Within r2SCAN, a Zn atom (bonded to 6 O; to 5 O without the defect; 2.98 Å from the defect) at interstitial H (charge -1; as H on metal; nearest metals Ga at 1.6 Å, Ga at 2.2 Å, In at 2.2 Å, Ga at 2.8 Å and Zn at 3.0 Å) in amorphous InGaZnO4 (cooled at 270 K/ps) (remark: not checked against measurements; a learned potential made the glass; usually not the lowest form at this charge; without the cell's charged background, about 0.2 eV higher per unit of positive charge; with the core hole its sign may differ) is found to have an initial-state Zn 1s core-level binding energy shift relative to the Zn average in the defect-free film of -0.46 eV and an initial-state Zn 1s core-level shift (CLS) from the same atom's binding energy in the pristine structure of -0.15 eV.